compound	symmetry	functional	volume per atom [Å3/atom]
Cd$_4$PdSr	F$\bar{4}$3m, no. 216	HISS+SOC	23